DFT results

r2SCAN+rVV10 run on hydroxylated hexagonal La2O3(0001) (10.0 OH/nm²), reaction Ru(tmm)(CO)3 → Ru(tmm)(CO)2* + CO (Ru(tmm)(CO)3 = tricarbonyl(trimethylenemethane)ruthenium) at a full inhibitor layer of aniline (bound by aniline + OH* → C6H6N* + H2O; 3.3 per nm²), less one molecule per cell,, 1.20 nm² supercell (remark: not checked against measurements; the slab has a lower form; the surface has many forms, and lower ones may exist) finished: transition-state level, with the zero of energy at the separated reactants = 1.13 eV, activation barrier from the adsorbed state = 1.94 eV, shift of the transition-state energy by the inhibitor, inhibited less uninhibited surface, each at its best site = 0.33 eV, ΔE_rxn (separated reactants → adsorbed products) = 0.98 eV, reaction energy from the separated reactants to the separated products = 1.02 eV
optB88-vdW//r2SCAN+rVV10 run on clean (100)-oriented TiN surface, reaction ZnEt2 → ZnEt* + Et* (ZnEt2 = diethylzinc) at a full inhibitor layer of butanethiol (bound by BuSH → C4H9S* + ½ H2; 5.6 per nm²), less one molecule per cell,, 1.78 nm² supercell (remark: not checked against measurements; other bonds change too; the inhibitors move aside, over an unknown barrier; the reference layer relaxed to a lower form; the top may be a constrained point on the way into the layer) finished: transition-state level, with the zero of energy at the separated reactants = 0.44 eV, shift of the transition-state energy by the inhibitor, inhibited less uninhibited surface, each at its best site = 0.28 eV
r2SCAN+rVV10 run on amorphous HfO2 with 6.7×10¹⁴ OH/cm², reaction O-H* + HfCp(OMe)3 → O-Hf(OMe)3* + CpH (HfCp(OMe)3 = (cyclopentadienyl)trimethoxohafnium) at a full inhibitor layer of butanethiol (bound by BuSH + OH* → C4H9S* + H2O; 3.3 per nm²), 1.19 nm² supercell (remark: not checked against measurements; one patch of a glass that a learned potential made) finished: transition-state level, with the zero of energy at the separated reactants = 0.72 eV, activation barrier from the adsorbed state = 1.47 eV, shift of the transition-state energy by the inhibitor, inhibited less uninhibited surface, each at its best site = 2.38 eV, ΔE_rxn (separated reactants → adsorbed products) = 0.19 eV, reaction energy from the separated reactants to the separated products = 0.72 eV
rev-vdW-DF2//r2SCAN+rVV10 run on Cu(111) (clean surface), reaction Hf(NMe2)4 → Hf(NMe2)3* + NMe2* (Hf(NMe2)4 = tetrakis(dimethylamido)hafnium) at a full inhibitor layer of isopropanol (bound by iPrOH → C3H7O* + ½ H2; 3.4 per nm²), 1.48 nm² supercell (remark: not checked against measurements; from a constrained structure, not a true saddle; the inhibitors move aside, over an unknown barrier) finished: transition-state level, with the zero of energy at the separated reactants = 1.81 eV, activation barrier from the adsorbed state = 2.28 eV